trigonal InScN$_{2}$ (P3m1, trigonal) | MACE-MPA-0 (machine-learned potential) | C$_{44}$ 54.49 GPa | ν$_{H}$ 0.329 | longitudinal sound velocity v$_{l}$ (polycrystalline) 5.843 km/s | polycrystalline transverse sound velocity 2.949 km/s | elastic Debye temperature θ$_{D}$ 398.1 K
Ge7C (P3m1) | LDA | C$_{44}$ 52.63 GPa